Calculated properties

Within PBE0, MgAl2GeN4 in I-42m is found to have a ΔH_f of -1.04 eV/atom. hexagonal Ge1 Sc6 Te5 in #189 was studied in r²SCAN, where its total magnetic moment per atom equals 0.00 μB per atom.